Simulation summary

trigonal ordered GaTe<sub>0.5</sub>Se<sub>0.25</sub>S<sub>0.25</sub> (P3m1), point defect Zn<sub>Ga</sub> (site 4 of 4), 1 in 16
functional: PBE+D3(BJ)
lattice constant a: 3.864 Å
lattice constant c: 16.24 Å
mean distance from the doped site to its 4 nearest neighbours: 2.558 Å
change in volume per atom: -1.253 %